Simulation summary

Formula	Space group	experiment	Method	Remark	Result
Cd₅MgS₄Te₂	Pmm2	-	PET-OMAD-S (machine-learned potential)	-	shear modulus (Hill average) 15.20 GPa; Young's modulus (Hill average) 41.46 GPa; highest zone-centre vibration of the computed cell 337.5 cm⁻¹; Poisson's ratio (Hill average) 0.364; longitudinal speed of sound in a polycrystal 3.803 km/s; transverse speed of sound in a polycrystal 1.758 km/s
BaCaSbF	P4/nmm	-	BEEF-vdW	-	shear modulus (Hill average) 13.74 GPa; Young's modulus (Hill average) 35.59 GPa; elastic constant C11 54.12 GPa; elastic constant C12 16.37 GPa; elastic constant C13 21.80 GPa
Zn₂HgSe₂Te	Cm	-	PET-MAD-S 1.6 (machine-learned potential)	-	shear modulus (Hill average) 21.36 GPa; Young's modulus (Hill average) 56.09 GPa; Poisson's ratio (Hill average) 0.313; longitudinal speed of sound in a polycrystal 3.500 km/s; transverse speed of sound in a polycrystal 1.828 km/s; elastic Debye temperature 203.7 K
RbLuTe2	R-3m	-	PET-OMAD-S+D3(BJ) (machine-learned potential)	-	shear modulus (Hill average) 17.07 GPa; Young's modulus (Hill average) 43.70 GPa; elastic constant C11 52.13 GPa; elastic constant C12 17.16 GPa; elastic constant C13 25.73 GPa; elastic constant C33 59.60 GPa
Ta₃Pt₄	I4/mmm	-	MACE-MPA-0 (machine-learned potential)	-	shear modulus (Hill average) 72.17 GPa; Young's modulus (Hill average) 196.5 GPa; elastic constant C11 282.5 GPa; elastic constant C12 250.7 GPa; elastic constant C13 167.8 GPa; elastic constant C33 384.9 GPa
RuAu₅	Cmmm	-	PET-OMat-S (machine-learned potential)	-	shear modulus (Hill average) 25.38 GPa; Young's modulus (Hill average) 71.97 GPa; Poisson's ratio (Hill average) 0.417; longitudinal speed of sound in a polycrystal 3.215 km/s; transverse speed of sound in a polycrystal 1.210 km/s; elastic Debye temperature 157.9 K
ordered In₂.₅Ga₀.₅Te₂	C2/m	-	MACE-MPA-0 (machine-learned potential)	-	shear modulus (Hill average) 14.49 GPa; Young's modulus (Hill average) 36.24 GPa; highest zone-centre vibration of the computed cell 107.2 cm⁻¹; energy of mixing from In3Te2 and Ga3Te2 in the R-3m structure 4.645 meV/atom; Poisson's ratio (Hill average) 0.251; longitudinal speed of sound in a polycrystal 2.648 km/s
Ge₅C₃	I4̄2m	-	GGA-PBEsol	-	shear modulus (Hill average) 107.1 GPa; Young's modulus (Hill average) 255.2 GPa; elastic constant C11 244.5 GPa; elastic constant C12 83.01 GPa; elastic constant C13 87.68 GPa
Cd2HgZnSTe3	Amm2	-	PET-OMat-S (machine-learned potential)	-	shear modulus (Hill average) 14.51 GPa; Young's modulus (Hill average) 38.60 GPa; highest zone-centre vibration of the computed cell 222.8 cm⁻¹; energy of mixing from Cd3ZnSTe3 and Hg3ZnSTe3 in the Amm2 structure -4.688 meV/atom; Poisson's ratio (Hill average) 0.331; longitudinal speed of sound in a polycrystal 3.129 km/s
InGaAlBSb4	P222	-	GGA-PBEsol	-	shear modulus (Hill average) 30.70 GPa; Young's modulus (Hill average) 78.16 GPa; highest zone-centre vibration of the computed cell 466.7 cm⁻¹; energy of mixing from Ga2AlBSb4 and In2AlBSb4 in the P-42m structure 8.399 meV/atom; Poisson's ratio (Hill average) 0.273; Vickers hardness (empirical estimate) 4.636 GPa
LuAu₂AgGa₂	P3̄m1	-	MACE-MPA-0 (machine-learned potential)	-	shear modulus (Hill average) 24.13 GPa; Young's modulus (Hill average) 66.23 GPa; elastic constant C11 145.2 GPa; elastic constant C12 84.19 GPa; elastic constant C13 58.34 GPa; elastic constant C33 105.8 GPa
NaMgZnBO₃Br₂	R3	-	SevenNet-l3i5 (machine-learned potential)	-	shear modulus (Hill average) 11.93 GPa; Young's modulus (Hill average) 31.42 GPa; elastic constant C11 75.38 GPa; elastic constant C12 31.57 GPa; elastic constant C13 13.77 GPa; elastic constant C33 27.86 GPa
NaAgTiF₆	P312	-	GGA-PBEsol	-	shear modulus (Hill average) 9.14 GPa; Young's modulus (Hill average) 24.69 GPa; elastic constant C11 49.74 GPa; elastic constant C12 31.34 GPa; elastic constant C13 16.87 GPa
Ca₃GeO₅	P4̄3m	-	SevenNet-l3i5 (machine-learned potential)	-	shear modulus (Hill average) 24.71 GPa; Young's modulus (Hill average) 68.02 GPa; elastic constant C11 116.0 GPa; elastic constant C12 79.68 GPa; elastic constant C44 30.36 GPa; Poisson's ratio (Hill average) 0.377
RbScTe₂	R3̄m	-	PET-OMat-S (machine-learned potential)	-	shear modulus (Hill average) 17.58 GPa; Young's modulus (Hill average) 43.89 GPa; elastic constant C11 53.36 GPa; elastic constant C12 14.62 GPa; elastic constant C13 18.06 GPa; elastic constant C33 53.47 GPa
GaB2NP2	P3m1	-	PET-MAD-S 1.6 (machine-learned potential)	-	shear modulus (Hill average) 130.3 GPa; Young's modulus (Hill average) 308.9 GPa; elastic constant C11 362.9 GPa; elastic constant C12 68.73 GPa; elastic constant C13 50.64 GPa; elastic constant C33 408.6 GPa
CsLiS	P4/nmm	-	GGA-PBEsol	-	shear modulus (Hill average) 15.20 GPa; Young's modulus (Hill average) 37.18 GPa; elastic constant C11 47.42 GPa; elastic constant C12 11.77 GPa; elastic constant C13 15.82 GPa
MgPbBeSnTe₄	P2/m	-	GGA-PBEsol	-	shear modulus (Hill average) 24.60 GPa; Young's modulus (Hill average) 63.63 GPa; Poisson's ratio (Hill average) 0.293; longitudinal speed of sound in a polycrystal 3.548 km/s; transverse speed of sound in a polycrystal 1.919 km/s; elastic Debye temperature 212.5 K
Sr₂GaAuN	P4/mmm	-	PET-OMat-S (machine-learned potential)	-	shear modulus (Hill average) 23.27 GPa; Young's modulus (Hill average) 59.60 GPa; elastic constant C11 85.07 GPa; elastic constant C12 22.86 GPa; elastic constant C13 26.52 GPa; elastic constant C33 85.76 GPa
hcp Sr	P63/mmc	Sr (Fm-3m): Young's modulus = 15.69 GPa (polycrystal, 298 K), longitudinal speed of sound = 2780 m/s (293 K), transverse speed of sound = 1.45 km/s; Sr (fcc, Fm-3m): shear modulus = 6.08 GPa (298 K, annealed), Poisson's ratio = 0.28 (polycrystal)	PET-OMAD-S (machine-learned potential)	-	shear modulus (Hill average) 6.19 GPa; Young's modulus (Hill average) 15.79 GPa; energy relative to the fcc structure 5.77 meV/atom; Poisson's ratio (Hill average) 0.276; longitudinal speed of sound in a polycrystal 2.675 km/s; transverse speed of sound in a polycrystal 1.489 km/s
BeHg2Se2Te	Imm2	-	PET-OMat-S (machine-learned potential)	-	shear modulus (Hill average) 19.92 GPa; Young's modulus (Hill average) 52.14 GPa; Poisson's ratio (Hill average) 0.309; longitudinal speed of sound in a polycrystal 3.206 km/s; transverse speed of sound in a polycrystal 1.687 km/s; elastic Debye temperature 186.1 K
Ta₂V₂CN	P3m1	-	PET-OMAD-S (machine-learned potential)	-	shear modulus (Hill average) 91.98 GPa; Young's modulus (Hill average) 244.0 GPa; elastic constant C11 416.4 GPa; elastic constant C12 128.9 GPa; elastic constant C13 156.5 GPa; elastic constant C33 389.3 GPa
ScGaAl2N4	Cm	-	PET-OMAD-S (machine-learned potential)	-	shear modulus (Hill average) 77.10 GPa; Young's modulus (Hill average) 201.6 GPa; Poisson's ratio (Hill average) 0.307; longitudinal speed of sound in a polycrystal 8.304 km/s; transverse speed of sound in a polycrystal 4.379 km/s; elastic Debye temperature 643.9 K
HfWS2Te2	P-6m2	-	DFT-LDA	-	shear modulus (Hill average) 27.23 GPa; Young's modulus (Hill average) 69.08 GPa; elastic constant C11 147.2 GPa; elastic constant C12 46.66 GPa; elastic constant C13 18.71 GPa; elastic constant C33 52.39 GPa
Sc₄Ru₃Ir	Im3̄m	-	PET-OMAD-S (machine-learned potential)	-	shear modulus (Hill average) 60.44 GPa; Young's modulus (Hill average) 159.4 GPa; highest zone-centre vibration of the computed cell 280.6 cm⁻¹; energy of mixing from ScIr and ScRu in the Pm-3m structure -24.16 meV/atom; Poisson's ratio (Hill average) 0.319; longitudinal speed of sound in a polycrystal 5.079 km/s
HfNb₂MoO₆	R3	-	PET-OMat-S (machine-learned potential)	doubtful: it relaxed to a cell whose proportions differ from the given one's by over 8%	shear modulus (Hill average) 24.56 GPa; Young's modulus (Hill average) 70.42 GPa; elastic constant C11 190.6 GPa; elastic constant C12 159.5 GPa; elastic constant C13 174.2 GPa; elastic constant C33 208.5 GPa
V₃ReW₂P₆	P3̄1m	-	SevenNet-l3i5 (machine-learned potential)	-	shear modulus (Hill average) 86.35 GPa; Young's modulus (Hill average) 224.2 GPa; highest zone-centre vibration of the computed cell 410.4 cm⁻¹; energy of mixing from VWP2 and VReP2 in the P-3m1 structure 9.243 meV/atom; Poisson's ratio (Hill average) 0.298; longitudinal speed of sound in a polycrystal 5.767 km/s
AgTlSe₂	R3̄m	-	MACE-MPA-0 (machine-learned potential)	-	shear modulus (Hill average) 19.54 GPa; Young's modulus (Hill average) 52.41 GPa; elastic constant C11 78.68 GPa; elastic constant C12 40.05 GPa; elastic constant C13 45.03 GPa; elastic constant C33 78.10 GPa
In4GeBi2S	I-42m	-	GGA-PBEsol	-	shear modulus (Hill average) 15.57 GPa; Young's modulus (Hill average) 41.45 GPa; elastic constant C11 54.59 GPa; elastic constant C12 34.33 GPa; elastic constant C13 33.58 GPa; elastic constant C33 56.11 GPa
Ga3VO7	R3m	-	PET-OMat-S (machine-learned potential)	-	shear modulus (Hill average) 49.83 GPa; Young's modulus (Hill average) 132.3 GPa; elastic constant C11 182.7 GPa; elastic constant C12 86.34 GPa; elastic constant C13 102.1 GPa; elastic constant C33 211.1 GPa
Hf3CP2	Immm	-	MACE-MPA-0 (machine-learned potential)	-	shear modulus (Hill average) 82.31 GPa; Young's modulus (Hill average) 206.0 GPa; Poisson's ratio (Hill average) 0.251; longitudinal speed of sound in a polycrystal 4.832 km/s; transverse speed of sound in a polycrystal 2.786 km/s; elastic Debye temperature 366.2 K
TlZnInI₂Br₄	C2	-	PET-OMAD-S+D3(BJ) (machine-learned potential)	-	shear modulus (Hill average) 6.97 GPa; Young's modulus (Hill average) 18.99 GPa; Poisson's ratio (Hill average) 0.362; longitudinal speed of sound in a polycrystal 2.417 km/s; transverse speed of sound in a polycrystal 1.123 km/s; elastic Debye temperature 118.6 K